Relaxed structures from a DFT study of N2 adsorbed on bare rutile SnO2(110)

They can include metastable forms and reference structures, such as a clean host or a free molecule. Learned potentials proposed many of the starting structures, and made any amorphous part.

A slab (N2O96Sn48), relaxed in r2SCAN+rVV10 with the first 72 atoms held:
146
Lattice="11.7086 0 0 4.0184 10.9974 0 0 0 30" pbc="T T F"
O 7.163 0.916 5
O 9.784 2.749 5
O 12.405 4.582 5
O 3.318 6.415 5
O 5.939 8.248 5
O 8.56 10.081 5
Sn 5.852 0 6.164
Sn 8.473 1.833 6.164
Sn 11.095 3.666 6.164
Sn 13.716 5.498 6.164
Sn 4.628 7.331 6.164
Sn 7.25 9.164 6.164
O 9.682 0.104 6.285
O 4.644 1.728 6.286
O 12.303 1.937 6.285
O 7.265 3.561 6.286
O 3.216 3.77 6.285
O 9.886 5.394 6.286
O 5.837 5.603 6.285
O 12.507 7.226 6.286
O 8.458 7.436 6.285
O 3.42 9.059 6.286
O 11.079 9.269 6.285
O 6.041 10.892 6.286
Sn 11.706 0 6.57
Sn 2.619 1.833 6.57
Sn 5.24 3.666 6.57
Sn 7.861 5.498 6.57
Sn 10.482 7.331 6.57
Sn 13.104 9.164 6.57
O 7.163 0.916 7.616
O 9.784 2.749 7.616
O 12.405 4.582 7.616
O 3.318 6.415 7.616
O 5.939 8.248 7.616
O 8.56 10.08 7.616
O 11.706 0 8.556
O 2.619 1.833 8.556
O 5.24 3.666 8.556
O 7.861 5.499 8.556
O 10.482 7.332 8.556
O 13.103 9.165 8.556
Sn 7.163 0.916 9.634
Sn 9.784 2.749 9.634
Sn 12.405 4.582 9.634
Sn 3.317 6.415 9.634
Sn 5.939 8.248 9.634
Sn 8.56 10.081 9.634
O 9.226 0.756 9.745
O 5.099 1.077 9.744
O 11.848 2.589 9.745
O 7.72 2.91 9.744
O 2.76 4.421 9.745
O 10.341 4.743 9.744
O 5.381 6.254 9.745
O 12.962 6.576 9.744
O 8.002 8.087 9.745
O 3.875 8.409 9.744
O 10.623 9.92 9.745
O 6.496 10.242 9.744
Sn 1.308 0.916 9.898
Sn 3.929 2.749 9.898
Sn 6.551 4.582 9.898
Sn 9.172 6.415 9.898
Sn 11.793 8.248 9.898
Sn 14.414 10.081 9.898
O 11.706 0 11.166
O 2.619 1.833 11.166
O 5.24 3.666 11.166
O 7.861 5.498 11.166
O 10.482 7.331 11.166
O 13.104 9.164 11.166
O 7.158 0.914 11.718
O 9.784 2.75 11.717
O 12.404 4.583 11.718
O 3.316 6.415 11.717
O 5.942 8.252 11.718
O 8.559 10.082 11.723
Sn 8.472 1.833 12.98
Sn 11.094 3.666 12.986
Sn 13.715 5.499 12.986
Sn 4.628 7.332 12.98
Sn 7.252 9.167 12.996
Sn 9.867 10.995 12.996
O 9.642 0.161 13.138
O 4.681 1.673 13.145
O 12.262 1.994 13.139
O 7.304 3.505 13.139
O 3.176 3.828 13.139
O 9.925 5.337 13.14
O 5.797 5.66 13.138
O 12.546 7.171 13.14
O 8.419 7.492 13.143
O 3.458 9.004 13.139
O 11.04 9.324 13.143
O 6.079 10.838 13.145
Sn 11.705 0 13.249
Sn 2.618 1.834 13.249
Sn 5.24 3.667 13.249
Sn 7.86 5.499 13.249
Sn 10.482 7.331 13.25
Sn 13.104 9.165 13.249
O 7.168 0.92 14.321
O 9.784 2.749 14.327
O 12.405 4.582 14.329
O 3.317 6.415 14.327
O 5.933 8.244 14.321
O 8.56 10.08 14.346
O 11.7 0.004 15.267
O 2.611 1.845 15.268
O 5.238 3.674 15.267
O 7.861 5.494 15.267
O 10.488 7.323 15.268
O 13.108 9.163 15.267
Sn 7.166 0.92 16.301
Sn 9.786 2.751 16.311
Sn 12.404 4.583 16.312
Sn 3.315 6.414 16.311
Sn 5.934 8.246 16.302
Sn 8.559 10.082 16.348
O 9.19 0.814 16.599
O 5.146 1.03 16.577
O 11.811 2.646 16.607
O 7.761 2.857 16.597
O 2.719 4.476 16.607
O 10.381 4.69 16.604
O 5.339 6.309 16.599
O 12.998 6.52 16.604
O 7.954 8.136 16.582
O 3.91 8.351 16.598
O 10.595 9.983 16.582
O 6.524 10.181 16.578
Sn 1.309 0.912 16.712
Sn 3.933 2.747 16.712
Sn 6.55 4.583 16.719
Sn 9.167 6.419 16.712
Sn 11.791 8.253 16.712
Sn 14.414 10.082 16.719
O 2.641 1.802 17.882
O 5.241 3.662 17.884
O 7.861 5.501 17.885
O 10.461 7.362 17.882
O 13.101 9.166 17.885
O 4.019 10.996 17.885
N 8.565 10.091 18.908
N 8.574 10.1 19.999

A slab (N2O96Sn48), relaxed in r2SCAN+rVV10 with the first 72 atoms held:
146
Lattice="11.7086 0 0 4.0184 10.9974 0 0 0 30" pbc="T T F"
O 7.163 0.916 5
O 9.784 2.749 5
O 12.405 4.582 5
O 3.318 6.415 5
O 5.939 8.248 5
O 8.56 10.081 5
Sn 5.852 0 6.164
Sn 8.473 1.833 6.164
Sn 11.095 3.666 6.164
Sn 13.716 5.498 6.164
Sn 4.628 7.331 6.164
Sn 7.25 9.164 6.164
O 9.682 0.104 6.285
O 4.644 1.728 6.286
O 12.303 1.937 6.285
O 7.265 3.561 6.286
O 3.216 3.77 6.285
O 9.886 5.394 6.286
O 5.837 5.603 6.285
O 12.507 7.226 6.286
O 8.458 7.436 6.285
O 3.42 9.059 6.286
O 11.079 9.269 6.285
O 6.041 10.892 6.286
Sn 11.706 0 6.57
Sn 2.619 1.833 6.57
Sn 5.24 3.666 6.57
Sn 7.861 5.498 6.57
Sn 10.482 7.331 6.57
Sn 13.104 9.164 6.57
O 7.163 0.916 7.616
O 9.784 2.749 7.616
O 12.405 4.582 7.616
O 3.318 6.415 7.616
O 5.939 8.248 7.616
O 8.56 10.08 7.616
O 11.706 0 8.556
O 2.619 1.833 8.556
O 5.24 3.666 8.556
O 7.861 5.499 8.556
O 10.482 7.332 8.556
O 13.103 9.165 8.556
Sn 7.163 0.916 9.634
Sn 9.784 2.749 9.634
Sn 12.405 4.582 9.634
Sn 3.317 6.415 9.634
Sn 5.939 8.248 9.634
Sn 8.56 10.081 9.634
O 9.226 0.756 9.745
O 5.099 1.077 9.744
O 11.848 2.589 9.745
O 7.72 2.91 9.744
O 2.76 4.421 9.745
O 10.341 4.743 9.744
O 5.381 6.254 9.745
O 12.962 6.576 9.744
O 8.002 8.087 9.745
O 3.875 8.409 9.744
O 10.623 9.92 9.745
O 6.496 10.242 9.744
Sn 1.308 0.916 9.898
Sn 3.929 2.749 9.898
Sn 6.551 4.582 9.898
Sn 9.172 6.415 9.898
Sn 11.793 8.248 9.898
Sn 14.414 10.081 9.898
O 11.706 0 11.166
O 2.619 1.833 11.166
O 5.24 3.666 11.166
O 7.861 5.498 11.166
O 10.482 7.331 11.166
O 13.104 9.164 11.166
O 7.163 0.917 11.717
O 9.783 2.75 11.718
O 12.403 4.582 11.717
O 3.321 6.419 11.718
O 5.938 8.249 11.723
O 8.555 10.079 11.718
Sn 5.851 0 12.98
Sn 8.473 1.833 12.986
Sn 11.094 3.666 12.986
Sn 13.716 5.499 12.98
Sn 4.631 7.334 12.996
Sn 7.246 9.162 12.996
O 9.642 0.161 13.139
O 4.683 1.672 13.139
O 12.263 1.995 13.139
O 7.304 3.504 13.14
O 3.176 3.827 13.138
O 9.925 5.338 13.14
O 5.798 5.659 13.144
O 12.546 7.171 13.139
O 8.419 7.491 13.144
O 3.458 9.005 13.145
O 11.04 9.326 13.137
O 6.079 10.838 13.145
Sn 11.706 0.001 13.25
Sn 2.619 1.834 13.249
Sn 5.239 3.666 13.249
Sn 7.861 5.498 13.25
Sn 10.482 7.332 13.249
Sn 13.103 9.165 13.249
O 7.163 0.916 14.328
O 9.784 2.749 14.329
O 12.404 4.582 14.328
O 3.312 6.411 14.321
O 5.939 8.248 14.346
O 8.565 10.085 14.322
O 11.698 0.011 15.268
O 2.617 1.84 15.267
O 5.24 3.661 15.267
O 7.867 5.49 15.268
O 10.487 7.33 15.267
O 13.097 9.169 15.267
Sn 7.165 0.918 16.311
Sn 9.783 2.75 16.312
Sn 12.402 4.581 16.311
Sn 3.313 6.413 16.302
Sn 5.938 8.248 16.348
Sn 8.563 10.084 16.302
O 9.19 0.812 16.607
O 5.14 1.024 16.597
O 11.807 2.643 16.607
O 7.76 2.857 16.605
O 2.718 4.476 16.6
O 10.377 4.687 16.605
O 5.333 6.303 16.581
O 12.998 6.518 16.597
O 7.973 8.149 16.581
O 3.903 8.348 16.579
O 10.587 9.979 16.6
O 6.543 10.194 16.58
Sn 1.312 0.914 16.712
Sn 3.929 2.75 16.719
Sn 6.546 4.585 16.712
Sn 9.17 6.42 16.712
Sn 11.793 8.248 16.719
Sn 14.415 10.077 16.712
O 2.619 1.83 17.885
O 5.24 3.669 17.884
O 7.84 5.529 17.882
O 10.48 7.332 17.885
O 13.106 9.163 17.885
O 4.037 10.967 17.882
N 5.936 8.248 18.909
N 5.934 8.245 20

A slab (N2O96Sn48), relaxed in r2SCAN+rVV10 with the first 72 atoms held:
146
Lattice="11.7086 0 0 4.0184 10.9974 0 0 0 30" pbc="T T F"
O 7.163 0.916 5
O 9.784 2.749 5
O 12.405 4.582 5
O 3.318 6.415 5
O 5.939 8.248 5
O 8.56 10.081 5
Sn 5.852 0 6.164
Sn 8.473 1.833 6.164
Sn 11.095 3.666 6.164
Sn 13.716 5.498 6.164
Sn 4.628 7.331 6.164
Sn 7.25 9.164 6.164
O 9.682 0.104 6.285
O 4.644 1.728 6.286
O 12.303 1.937 6.285
O 7.265 3.561 6.286
O 3.216 3.77 6.285
O 9.886 5.394 6.286
O 5.837 5.603 6.285
O 12.507 7.226 6.286
O 8.458 7.436 6.285
O 3.42 9.059 6.286
O 11.079 9.269 6.285
O 6.041 10.892 6.286
Sn 11.706 0 6.57
Sn 2.619 1.833 6.57
Sn 5.24 3.666 6.57
Sn 7.861 5.498 6.57
Sn 10.482 7.331 6.57
Sn 13.104 9.164 6.57
O 7.163 0.916 7.616
O 9.784 2.749 7.616
O 12.405 4.582 7.616
O 3.318 6.415 7.616
O 5.939 8.248 7.616
O 8.56 10.08 7.616
O 11.706 0 8.556
O 2.619 1.833 8.556
O 5.24 3.666 8.556
O 7.861 5.499 8.556
O 10.482 7.332 8.556
O 13.103 9.165 8.556
Sn 7.163 0.916 9.634
Sn 9.784 2.749 9.634
Sn 12.405 4.582 9.634
Sn 3.317 6.415 9.634
Sn 5.939 8.248 9.634
Sn 8.56 10.081 9.634
O 9.226 0.756 9.745
O 5.099 1.077 9.744
O 11.848 2.589 9.745
O 7.72 2.91 9.744
O 2.76 4.421 9.745
O 10.341 4.743 9.744
O 5.381 6.254 9.745
O 12.962 6.576 9.744
O 8.002 8.087 9.745
O 3.875 8.409 9.744
O 10.623 9.92 9.745
O 6.496 10.242 9.744
Sn 1.308 0.916 9.898
Sn 3.929 2.749 9.898
Sn 6.551 4.582 9.898
Sn 9.172 6.415 9.898
Sn 11.793 8.248 9.898
Sn 14.414 10.081 9.898
O 11.706 0 11.166
O 2.619 1.833 11.166
O 5.24 3.666 11.166
O 7.861 5.498 11.166
O 10.482 7.331 11.166
O 13.104 9.164 11.166
O 7.157 0.915 11.718
O 9.784 2.751 11.717
O 12.404 4.583 11.718
O 3.315 6.416 11.717
O 5.942 8.252 11.718
O 8.559 10.082 11.723
Sn 8.472 1.833 12.98
Sn 11.094 3.667 12.986
Sn 13.715 5.499 12.986
Sn 4.628 7.333 12.979
Sn 7.252 9.168 12.996
Sn 9.867 10.996 12.996
O 9.642 0.162 13.137
O 4.681 1.674 13.145
O 12.262 1.995 13.138
O 7.304 3.506 13.14
O 3.175 3.828 13.138
O 9.925 5.338 13.141
O 5.796 5.66 13.137
O 12.546 7.171 13.141
O 8.419 7.492 13.143
O 3.458 9.004 13.14
O 11.04 9.325 13.143
O 6.079 10.839 13.145
Sn 11.705 0.001 13.249
Sn 2.618 1.835 13.249
Sn 5.24 3.667 13.249
Sn 7.86 5.499 13.249
Sn 10.482 7.332 13.25
Sn 13.103 9.166 13.249
O 7.168 0.92 14.321
O 9.784 2.749 14.327
O 12.405 4.582 14.329
O 3.317 6.415 14.327
O 5.933 8.244 14.321
O 8.56 10.081 14.346
O 11.699 0.006 15.267
O 2.61 1.846 15.268
O 5.237 3.675 15.267
O 7.86 5.495 15.267
O 10.488 7.324 15.268
O 13.107 9.164 15.267
Sn 7.166 0.92 16.301
Sn 9.785 2.752 16.311
Sn 12.404 4.584 16.312
Sn 3.314 6.415 16.311
Sn 5.934 8.247 16.301
Sn 8.559 10.083 16.348
O 9.189 0.815 16.601
O 5.146 1.031 16.577
O 11.81 2.647 16.608
O 7.761 2.858 16.596
O 2.719 4.477 16.608
O 10.38 4.691 16.603
O 5.338 6.31 16.601
O 12.998 6.521 16.603
O 7.953 8.137 16.583
O 3.91 8.352 16.596
O 10.594 9.983 16.583
O 6.523 10.182 16.577
Sn 1.309 0.913 16.712
Sn 3.932 2.748 16.712
Sn 6.55 4.583 16.719
Sn 9.167 6.419 16.712
Sn 11.79 8.254 16.712
Sn 14.413 10.082 16.719
O 2.64 1.802 17.882
O 5.241 3.662 17.884
O 7.861 5.502 17.884
O 10.462 7.361 17.882
O 13.101 9.166 17.885
O 4.019 10.995 17.884
N 8.547 10.093 18.908
N 8.536 10.101 19.999
